{"compound": "rhombohedral AlMg2LuTe5", "space_group": "R-3m", "method": "r2SCAN+rVV10", "heat of formation [eV atom⁻¹]": -1.00}
{"compound": "Cr2TeSeI", "space_group": "Pnma", "method": "r²SCAN", "heat of formation [eV atom⁻¹]": -0.59}